DFT results

formula; space group; system; theory; remark; change in electron potential energy across the fault in the direction of the cation face [eV]
SiC; F-43m; intrinsic stacking fault on (111), under 3% compressive strain along the plane's normal, counting the work against that constant stress; LDA on r2SCAN geometries; -; 0.332
GaN; F-43m; hexagonal stacking band of 4 layers on (111), both interfaces combined; LDA on r2SCAN geometries; -; 0.325
ZnO; P6_3mc; I2 stacking fault on (0001), 3% out-of-plane compression, with work against the resulting constant stress counted in the energy; LDA on r2SCAN geometries; -; -0.210
CdS; P63mc; I2 stacking fault on (0001), under 3% compressive strain along the plane's normal, counting the work against that constant stress; PBEsol on r2SCAN geometries; -; -0.097
ZnS; F-43m; (111) coherent twin boundary, rotation twin; LDA on r2SCAN geometries; -; 0.002
BeO; P63mc; I1 stacking fault on (0001), under 2% compressive biaxial strain in the plane; PBEsol on r2SCAN geometries; -; -0.101
GaAs; F-43m; coherent twin boundary on (111), a rotation twin, under 2% compressive biaxial strain in the plane; LDA on r2SCAN geometries; -; -0.010
ZnTe; F-43m; intrinsic stacking fault (ISF) on (111), 3% tensile strain normal to the plane, including the work done against the constant normal stress; PBEsol on r2SCAN geometries; -; -0.018
InSb; F-43m; extrinsic stacking fault (ESF) on (111); HSE06 on r2SCAN geometries; the cell has little or no gap; 0.002
AlN; F-43m; (111) nanotwin three interplanar spacings thick, both interfaces combined; HSE06 on r2SCAN geometries; -; 0.496
InN; P63mc; I2 stacking fault on (0001), under 3% compressive strain along the plane's normal, counting the work against that constant stress; HSE06 on r2SCAN geometries; -; -0.332
GaP; F-43m; intrinsic stacking fault (ISF) on (111), 2% biaxial compressive strain in the plane; LDA on r2SCAN geometries; -; -0.027
AlAs; F-43m; intrinsic stacking fault (ISF) on (111), 3% tensile strain normal to the plane, including the work done against the constant normal stress; LDA on r2SCAN geometries; -; 0.033
InP; F-43m; (111) coherent twin boundary, twinned by rotation, not reflection, normal strain −3%, stress held constant and its work counted; LDA on r2SCAN geometries; -; 0.010
InAs; P6_3mc; (0001) lamella of four cubic-stacked layers, both interfaces combined; HSE06 on r2SCAN geometries; -; -0.050
CdTe; F-43m; extrinsic stacking fault (ESF) on (111); HSE06 on r2SCAN geometries; -; 0.017
ZnSe; F-43m; intrinsic stacking fault (ISF) on (111); LDA on r2SCAN geometries; -; 0.001
BN; P6_3mc; extrinsic stacking fault (ESF) on (0001); PBEsol on r2SCAN geometries; -; -0.124
AlSb; F-43m; hexagonal stacking band of 4 layers on (111), both interfaces combined; HSE06 on r2SCAN geometries; -; 0.016
CdSe; P6_3mc; T2-type planar fault (I3) lying on (0001); PBEsol on r2SCAN geometries; -; -0.043
BP; F-43m; intrinsic stacking fault on (111); PBEsol on r2SCAN geometries; -; -0.100